First-principles data

Compound	Space group	Functional	Shortest Zr–X distance (X any atom) [Å]
ordered Hf0.5Zr0.5O2	C2/m	r2SCAN	2.063